DFT results

Within PBEsol ΔSCF on r²SCAN+rVV10 geometries, a surface Ta atom (bonded to H and 3 N; level with the adsorbate-free surface's top heavy atom; one of 2 alike) beside reacted SiMe3(NMe2) (split into C4H12NSi (on Ta), CH2 (on Ta) and H (on Ta)) on bare θ-TaN(0001), ending in Ta (coverage 1.12 per nm²) (remark: its lab check passed, but had no case like this; the surface is metastable, as it has a lower form; other products may be lower) is found to have a tantalum 4f7/2 core-electron binding energy shift (ΔCEBE) from the same level in the substrate of -0.74 eV.